First-principles data

We ran HSE12 on NiGaSn2O6 (space group R3) and found that its computed band gap is 0.00 eV.
We ran HSE06 on the (010) Fe2 Pd5 Pt2 surface (space group C2/m) (7.6 Å film) and found that its computed band gap is 0.00 eV.
We ran HISS+SOC on the (001) Hf2 Ni2 Zn3 surface (space group C2/m) (11.6 Å film) and found that its computed band gap is 0.00 eV.
When the (10-10) Ge1 Hf2 Mn3 surface (space group P63/mmc) (12.8 Å film) is calculated with PBEsol, the computed band gap is 0.00 eV.
When the (100) Ga4 Sr3 surface (space group Immm) (6.4 Å film) is calculated with r²SCAN, the computed band gap is 0.00 eV.
We ran HSE06 on ordered Zr0.75Ti0.25Rh (space group P4/mmm) and found that its computed band gap is 0.00 eV.
When La2BiSbO4Te2 (space group Amm2) is calculated with TM, the computed band gap is 0.85 eV.
When the (0001) Ag4 In1 surface (space group R-3m) (11.7 Å film) is calculated with HSE06, the computed band gap is 0.00 eV.
We ran HSE06 on As4 Be1 Sn2 Zn1 (space group I-4) and found that its computed band gap is 1.15 eV.
In experiments on bulk As2 Cd1 (tetragonal, I4122), the band gap is 1.0 eV. When the (001) As2 Cd1 surface (space group P41212) (10.3 Å film) is calculated with PBEsol, the computed band gap is 1.04 eV.
We ran PBEsol on Au2 Mg4 Ni1 (space group R-3m) and found that its computed band gap is 0.00 eV.
We ran revTPSS on the (11-20) surface of SrAg2SeTe (space group P3m1) (9.0 Å film) and found that its computed band gap is 1.10 eV.
We ran HSE06 on the (010) Al2 As1 Ga1 Sb2 surface (space group Cm) (8.5 Å film) and found that its computed band gap is 1.40 eV.
When the (101) surface of ZrCr2Al4 (space group I4/mmm) (3.9 Å film) is calculated with HSE06, the computed band gap is 0.00 eV.
We ran LDA on Fe2 Ni1 Te2 (space group Ibam) and found that its computed band gap is 0.00 eV.
We ran HSE06 on the (001) Cu5 Pt2 surface (space group C2/c) (13.6 Å film) and found that its computed band gap is 0.00 eV.